Calculations on a neutral N vacancy (V_N) (site 2 of 8) in ordered Sn0.5Ge1.5SiN4 (Pm) (supercell of 28 atoms) with GGA-PBE (remark: doubtful) yield a net spin moment of the cell of 0.457 μB and a largest spin moment on one atom of 0.148 μB. Calculations on a C-for-N substitution (C_N) in indium mononitride (doped with 5.56% carbon) with GGA-PBEsol (remark: doubtful) yield a net spin moment of the cell of 0.357 μB and a largest spin moment on one atom of 0.057 μB. Calculations on neutral F in an interstitial position (F_i) in β-trigermanium tetranitride (P6_3/m) (supercell of 28 atoms) with PBE+D3(BJ) (remark: doubtful) yield a net spin moment of the cell of 0.439 μB and a largest spin moment on one atom of 0.085 μB. With LDA, we obtain for a Ge-for-Ga substitution (Ge_Ga) in ordered AgIn0.5Ga0.5Te2 (I-4) (substituted fraction x = 1/4) (remark: doubtful) a net spin moment of the cell of 0.448 μB and a largest spin moment on one atom of 0.058 μB. Calculations on an Al-for-C substitution (Al_C) in SiCO4 (P2_1) (substituted fraction x = 1/4) with PBEsol+D3 yield a net spin moment of the cell of 1 μB and a largest spin moment on one atom of 0.184 μB. Calculations on a Cl-for-O substitution (Cl_O) (site 1 of 2) in ordered Hf0.5Zr0.5SiO4 (I-4) (substituted fraction x = 1/16) with AM05 yield a net spin moment of the cell of 1 μB and a largest spin moment on one atom of 0.273 μB. With GGA-PBEsol, we obtain for C substituting for N in GaAl3N4 (P-43m) (1 in 16) (remark: doubtful) a net spin moment of the cell of 1 μB. Calculations on a neutral Hf vacancy (Vac_Hf) (site 1 of 2) in VTiHf2O8 (P1) (supercell of 36 atoms) with PBE+U yield a net spin moment of the cell of 1 μB and a largest spin moment on one atom of 0.830 μB. With r²SCAN+rVV10, we obtain for Ni substituting for Ag in AgCd2CCl (Pm) (1 in 6) a net spin moment of the cell of 1 μB and a largest spin moment on one atom of 0.796 μB. Calculations on a Cu-for-Zn substitution (Cu_Zn) (site 5 of 5) in Zn5Mg2O7 (R3m) (substituted fraction x = 1/15) with AM05 yield a net spin moment of the cell of 1 μB and a largest spin moment on one atom of 0.546 μB. With r²SCAN+D3(BJ), we obtain for As substituting for S (site 3 of 7) in Sn4S7Se (P3m1) (1 in 21) a net spin moment of the cell of 1 μB and a largest spin moment on one atom of 0.291 μB. With GGA-PBE, we obtain for an Al-for-Si substitution (Al_Si) in LuLaSi2O7 (C2) (doped with 16.7% aluminum) a net spin moment of the cell of 0.972 μB and a largest spin moment on one atom of 0.174 μB. Calculations on an Al-for-Ge substitution (Al_Ge) (site 2 of 2) in ordered Ge0.75Si0.25O2 (C2) (substituted fraction x = 1/6) with mBJ yield a net spin moment of the cell of 1 μB and a largest spin moment on one atom of 0.263 μB. With PBE+D3, we obtain for a Ga-for-Si substitution (Ga_Si) in orthorhombic tridymite (silicon(IV) oxide) (C222_1) (substituted fraction x = 1/12) a net spin moment of the cell of 1.001 μB and a largest spin moment on one atom of 0.147 μB. With GGA-PBE, we obtain for Mn substituting for Sc (site 3 of 3) in Sc7AlN8 (Cmmm) (1 in 14) (remark: doubtful: the moment doesn't fit the electron count, so bands are partly filled on this k-mesh) a net spin moment of the cell of 3.111 μB and a largest spin moment on one atom of 3.214 μB. With rev-vdW-DF2, we obtain for a neutral Te vacancy (V_Te) (site 1 of 3) in ordered MoSe0.5Te1.5 (P3m1) (supercell of 24 atoms) (remark: doubtful) a net spin moment of the cell of 0.121 μB and a largest spin moment on one atom of 0.039 μB.